Computed values

When a surface Ga atom (bonded to 3 N, and to C of the adsorbate; 0.1 Å below the adsorbate-free surface's top heavy atom) beside intact adsorbed acetylacetone (enol) on clean GaN(101̄0) surface (θ = 1.01 nm⁻²) is calculated with r2SCAN ΔSCF on r2SCAN+rVV10 geometries (remark: its lab check passed, but had no case like this; at best metastable, as a reacted form is lower), the core-level Ga 2p3/2 binding-energy shift (relative to the substrate's own line) is 0.46 eV, the initial-state part of the Ga 2p3/2 shift (relative to the substrate's own line) is 0.49 eV and the final-state (screening) part of the Ga 2p3/2 shift (relative to the substrate's own line) is -0.03 eV.
When a Ga atom (in C2H6GaO; bonded to O and C, and to 2 O of the surface) of the adsorbed product of the step O-GaEt2* + H2O → O-GaEt(OH)* + C2H6 (earlier: GaEt3 binds at O-H and loses Et as C2H6) on non-crystalline InGaZnO₄ carrying 6.9 OH per nm² of surface (θ = 0.86 nm⁻²) is calculated with PBEsol ΔSCF on r2SCAN+rVV10 geometries (remark: its lab check passed, but had no case like this; one small patch, and a learned potential made the glass; the surface is metastable, as it has a lower form; the product may have lower forms), the core-level Ga 2p3/2 binding-energy shift (relative to the substrate's own line) is 0.37 eV.
We ran r2SCAN ΔSCF on r2SCAN+rVV10 geometries on a surface Ga atom (bonded to 3 As, and to N of the adsorbate; 0.4 Å below the adsorbate-free surface's top heavy atom) beside intact adsorbed HNMe2 on bare GaAs(110) (coverage 0.74 per nm²) (remark: its lab check passed, but had no case like this) and found that its core-level Ga 2p3/2 binding-energy shift (relative to the substrate's own line) is 0.06 eV, its initial-state part of the Ga 2p3/2 shift (relative to the substrate's own line) is -0.25 eV and its final-state (screening) part of the Ga 2p3/2 shift (relative to the substrate's own line) is 0.31 eV.
When a Ga atom (in CH3Ga; bonded to C, and to 4 O of the surface) of the adsorbed product of the step O-H* + O-GaMe2* → (O)2GaMe* + CH4 (earlier: GaMe3 binds at O-H and loses Me as CH4) on hydroxylated β-Ga2O3(010), with 5.8 terminal OH and 5.8 bridging OH per nm² (coverage 0.73 per nm²) is calculated with r2SCAN ΔSCF on r2SCAN+rVV10 geometries (remark: not checked against measurements; the product may have lower forms), the core-level Ga 2p3/2 binding-energy shift (relative to Ga bonded to 3 C in gaseous GaMe3) is -1.01 eV, the initial-state part of the Ga 2p3/2 shift (relative to Ga bonded to 3 C in gaseous GaMe3) is -0.28 eV and the final-state (screening) part of the Ga 2p3/2 shift (relative to Ga bonded to 3 C in gaseous GaMe3) is -0.73 eV.